Calculated properties

Crystal, Space group, Functional, Change in DFT band gap on going to the half-Heusler structure [eV], [V(half-Heusler) − V(initial)]/V(initial) [%]
NaCaBi, P4/nmm, the relaxation of a second structure type (r2SCAN), 0.79, 13.4
NaCdAs, P-62m, the relaxation of a second structure type (r2SCAN), 0.00, 5.5
NaRaP, P6₃/mmc, the relaxation of a second structure type (r2SCAN), -0.21, 15.2